Simulation summary

[r2SCAN] amorphous Ni50B40Mo10 (remark: a learned potential made the glass; this method failed its lab check): total thermal conductivity at 300 K = 4.93 W/(m K), electronic thermal conductivity at 300 K = 4.13 W/(m K), vibrational thermal conductivity at 300 K = 0.80 W/(m K)
[r2SCAN] zirconium-tungsten-iridium amorphous alloy (67 at.% Zr, 28 at.% W and 5 at.% Ir) (remark: a learned potential made the glass; some cells are partly ordered; this method failed its lab check): total thermal conductivity at 300 K = 5.39 W/(m K), electronic thermal conductivity at 300 K = 4.85 W/(m K), vibrational thermal conductivity at 300 K = 0.54 W/(m K)
[r2SCAN] Ni0.52Nb0.19Si0.29 glass (remark: a learned potential made the glass; this method failed its lab check): total thermal conductivity at 300 K = 4.64 W/(m K), electronic thermal conductivity at 300 K = 3.90 W/(m K), vibrational thermal conductivity at 300 K = 0.74 W/(m K)
[r2SCAN] amorphous Ta0.6Hf0.35N0.05 (remark: a learned potential made the glass; some cells are partly ordered; this method failed its lab check): total thermal conductivity at 300 K = 4.99 W/(m K), electronic thermal conductivity at 300 K = 4.51 W/(m K), vibrational thermal conductivity at 300 K = 0.47 W/(m K)
[r2SCAN] amorphous W63B37 (remark: a learned potential made the glass; this method failed its lab check): total thermal conductivity at 300 K = 5.01 W/(m K), electronic thermal conductivity at 300 K = 4.47 W/(m K), vibrational thermal conductivity at 300 K = 0.54 W/(m K)
[r2SCAN] Ni0.64B0.36 glass (remark: a learned potential made the glass; this method failed its lab check): total thermal conductivity at 300 K = 6.07 W/(m K), electronic thermal conductivity at 300 K = 5.15 W/(m K), vibrational thermal conductivity at 300 K = 0.93 W/(m K)
[r2SCAN] amorphous Cu0.58Si0.28P0.14 (remark: a learned potential made the glass; this method failed its lab check): total thermal conductivity at 300 K = 3.90 W/(m K), electronic thermal conductivity at 300 K = 3.43 W/(m K), vibrational thermal conductivity at 300 K = 0.46 W/(m K)
[r2SCAN] W0.73Ni0.27 glass (remark: a learned potential made the glass; some cells are partly ordered; this method failed its lab check): total thermal conductivity at 300 K = 5.97 W/(m K), electronic thermal conductivity at 300 K = 5.39 W/(m K), vibrational thermal conductivity at 300 K = 0.57 W/(m K)